clean Cu(111), reaction Hf(NMe2)4 → Hf(NMe2)3* + NMe2* (Hf(NMe2)4 = tetrakis(dimethylamido)hafnium) at a full inhibitor layer of diethyl sulfide (bound by Et2S → C4H9S* + ½ H2; 2.7 per nm²), less one molecule per cell,, cell footprint 1.48 nm², gas pressure set to 10 Pa | transition-state theory on r²SCAN+rVV10 (remark: not checked against measurements; an unconfirmed saddle; the inhibitors move aside, over an unknown barrier; the product can fall back, so it assumes a further step that takes 1 s; with estimated vibrations) | log10 of the net rate per site in s⁻¹, ignoring competing reactions (150 °C): -14.8 | log10 of the net rate per site in s⁻¹, ignoring competing reactions (250 °C): -15.5 | log10 of the net rate per site in s⁻¹, ignoring competing reactions (350 °C): -16.0
clean Ru(0001), reaction [C5H7O2]* + HfCp2Cl2 → Cl* + [C5H7O2]Hf(C5H5)2Cl* (HfCp2Cl2 = dichlorobis(cyclopentadienyl)hafnium) at a full inhibitor layer of acetylacetone (enol) (bound by Hacac → C5H7O2* + ½ H2; 2.5 per nm²), less one molecule per cell,, cell footprint 1.57 nm², gas pressure set to 10 Pa | transition-state theory on rev-vdW-DF2//r²SCAN+rVV10 (remark: not checked against measurements; the product can fall back, so it assumes a further step that takes 1 s; with estimated vibrations) | log10 of the net rate per site in s⁻¹, ignoring competing reactions (150 °C): -1.0 | log10 of the net rate per site in s⁻¹, ignoring competing reactions (250 °C): -3.6 | log10 of the net rate per site in s⁻¹, ignoring competing reactions (350 °C): -5.3
a-Al2O3 slab with 7.2 surface OH per nm², reaction [C4H12NSi]* + Mo(MeCp)(CO)2(NO) → [C4H12NSi]Mo(MeCp)(CO)(NO)* + CO (Mo(MeCp)(CO)2(NO) = dicarbonyl(methylcyclopentadienyl)(nitrosyl)molybdenum) at a full inhibitor layer of bis(dimethylamino)dimethylsilane (bound by SiMe2(NMe2)2 + H* → SiC4H12N* + C2H7N; 1.8 per nm²), less one molecule per cell,, cell footprint 1.11 nm², gas pressure set to 10 Pa | transition-state theory on ωB97M-V//r²SCAN+rVV10 (remark: not checked against measurements; an unconfirmed saddle; one patch of a glass that a learned potential made; the slab has a lower form; with estimated vibrations) | log10 of the net rate per site in s⁻¹, ignoring competing reactions (150 °C): -13.9 | log10 of the net rate per site in s⁻¹, ignoring competing reactions (250 °C): -11.6 | log10 of the net rate per site in s⁻¹, ignoring competing reactions (350 °C): -10.1
a-Si3N4 surface bearing 4.3 NH2 groups and 4.3 NH groups per nm², reaction N-H* + SiMe2Cl2 → N-SiMe2Cl* + HCl (SiMe2Cl2 = dichlorodimethylsilane), cell footprint 1.16 nm², gas pressure set to 10 Pa | transition-state theory on rev-vdW-DF2//r²SCAN+rVV10 (remark: this method missed its lab check on sticking probabilities; its edge-sharing tetrahedra may be unusually reactive; one patch of a glass that a learned potential made; other bonds change too; the adsorbed by-product has given its proton to another atom; the slab has a lower form) | log10 of the net rate per site in s⁻¹, ignoring competing reactions (150 °C): -2.7 | log10 of the net rate per site in s⁻¹, ignoring competing reactions (250 °C): -2.3 | log10 of the net rate per site in s⁻¹, ignoring competing reactions (350 °C): -2.1 | log10 of the net rate per site in s⁻¹, ignoring competing reactions (450 °C): -1.9
a-SiO2 slab with 4.1 surface OH per nm², reaction [CH2O3S]H* + RuO4 → [CH2O3S]ORuO2(OH)* at a full inhibitor layer of methanesulfonic acid (bound by MeSO3H + OH* → CH3SO3* + H2O; 3.4 per nm²), cell footprint 1.45 nm², gas pressure set to 10 Pa | transition-state theory on HSE06-D3(BJ)//r²SCAN+rVV10 (remark: not checked against measurements; an unconfirmed saddle; one patch of a glass that a learned potential made; the slab has a lower form; with estimated vibrations) | log10 of the net rate per site in s⁻¹, ignoring competing reactions (150 °C): -10.2 | log10 of the net rate per site in s⁻¹, ignoring competing reactions (250 °C): -8.2 | log10 of the net rate per site in s⁻¹, ignoring competing reactions (350 °C): -6.9
clean W(110), reaction Hf(OiPr)4 → C12H27HfO4* + H* (by C-H scission; Hf(OiPr)4 = tetraisopropoxohafnium) at a full inhibitor layer of butanethiol (bound by BuSH → C4H9* + S* + ½ H2; 2.7 per nm²), less one molecule per cell,, cell footprint 1.48 nm², gas pressure set to 10 Pa | transition-state theory on r²SCAN+rVV10 (remark: not checked against measurements; a higher saddle may lie on the way; an unconfirmed saddle; assumes that the H is carried off; no path to this product was searched; the inhibitors move aside, over an unknown barrier; with estimated vibrations) | log10 of the net rate per site in s⁻¹, ignoring competing reactions (150 °C): -0.9 | log10 of the net rate per site in s⁻¹, ignoring competing reactions (250 °C): 1.6 | log10 of the net rate per site in s⁻¹, ignoring competing reactions (350 °C): 2.4
clean (100) surface of TiN, reaction MoOF4 → MoOF3* + F*, cell footprint 1.16 nm², gas pressure set to 10 Pa | transition-state theory on r²SCAN+rVV10 (remark: this method missed its lab check on sticking probabilities; the product can fall back, so it assumes a further step that takes 1 s) | log10 of the net rate per site in s⁻¹, ignoring competing reactions (150 °C): -1.8 | log10 of the net rate per site in s⁻¹, ignoring competing reactions (250 °C): 0.8 | log10 of the net rate per site in s⁻¹, ignoring competing reactions (350 °C): 1.3 | log10 of the net rate per site in s⁻¹, ignoring competing reactions (450 °C): 1.0
a-HfO2 slab with 6.7 surface OH per nm², reaction [C5H9O2]* + Hf(NMe2)4 → NMe2* + [C5H9O2]Hf(NMe2)3* (Hf(NMe2)4 = tetrakis(dimethylamido)hafnium) at a full inhibitor layer of pivalic acid (bound by tBuCOOH + OH* → C5H9O2* + H2O; 3.3 per nm²), cell footprint 1.19 nm², gas pressure set to 10 Pa | transition-state theory on HSE06-D3(BJ)//r²SCAN+rVV10 (remark: not checked against measurements; a chelated product may be lower; a higher saddle may lie on the way; a product has no bond to the surface, and might desorb; an unconfirmed saddle; one patch of a glass that a learned potential made; the product can fall back, so it assumes a further step that takes 1 s; with estimated vibrations) | log10 of the net rate per site in s⁻¹, ignoring competing reactions (150 °C): -25.9 | log10 of the net rate per site in s⁻¹, ignoring competing reactions (250 °C): -24.4 | log10 of the net rate per site in s⁻¹, ignoring competing reactions (350 °C): -23.8
clean Mo(110), reaction Mo(NtBu)2(NMe2)2 → Mo(NtBu)2(NMe2)* + NMe2* (Mo(NtBu)2(NMe2)2 = bis(tert-butylimido)bis(dimethylamido)molybdenum) at a full inhibitor layer of butylphosphonic acid (bound by BuPO3H2 → PC4H10O3* + ½ H2; 5.9 per nm²), cell footprint 1.54 nm², gas pressure set to 10 Pa | transition-state theory on optB88-vdW//r²SCAN+rVV10 (remark: not checked against measurements; a structure isn't fully relaxed; a surface atom is drawn up, over an unknown barrier; an inhibitor lifts off the surface, over an unknown barrier; from a constrained structure, not a true saddle; includes a rearrangement of the surface; its electronic state is in doubt; the final products' energy is unknown; the inhibitors move aside, over an unknown barrier; with estimated vibrations) | log10 of the net rate per site in s⁻¹, ignoring competing reactions (150 °C): -47.9 | log10 of the net rate per site in s⁻¹, ignoring competing reactions (250 °C): -40.2 | log10 of the net rate per site in s⁻¹, ignoring competing reactions (350 °C): -34.9